Simulation summary

Mo₃NbTa₂ (R3̄m), same cell size and shape as Hf₂NbMo₃ / PBEsol / phonon-induced electrical resistivity parallel to the basal plane at 300 K: 34.54 μΩ cm / phonon contribution to the c-axis resistivity at 300 K: 41.65 μΩ cm / electron-phonon interaction constant lambda: 0.541 / conduction-electron mean free path at 300 K: 3.878 nm